formula; system; theory; remark; log10 of net reaction events per site per second at 150 °C, disregarding competing reactions; log10 of net reaction events per site per second at 250 °C, disregarding competing reactions; log10 of net reaction events per site per second at 350 °C, disregarding competing reactions
amorphous HfO2 with 6.7×10¹⁴ OH/cm²; "reaction [C5H7O2]* + HfCpCl3 → Cl* + [C5H7O2]Hf(C5H5)Cl2* (HfCpCl3 = trichloro(cyclopentadienyl)hafnium) at a full inhibitor layer of acetylacetone (enol) (bound by Hacac + OH* → C5H7O2* + H2O; 3.3 per nm²), less one molecule per cell,, 1.19 nm² supercell, gas pressure 10 Pa"; transition-state theory on r²SCAN+rVV10; "not checked against measurements; a higher saddle may lie on the way; an unconfirmed saddle; in the adsorbed product the ligand only bridges to the surface; one patch of a glass that a learned potential made; the product can fall back, so it assumes a further step that takes 1 s; with estimated vibrations"; -8.9; -10.0; -10.8